Simulation summary

| Crystal | Space group | System | Theory | Shortest interatomic distance to Y in the bulk crystal [Å] | Löwdin charge of Y in the bulk [e] |
|---|---|---|---|---|---|
| Mo | Im-3m, no. 229 | substitutional Y (Mo site) at the 1/2⟨111⟩ dislocation of screw character, slip vector 1/2⟨111⟩, line sense along ⟨111⟩, one defect per 8.1 Å of dislocation length | GGA-PBEsol | 2.79 | -0.48 |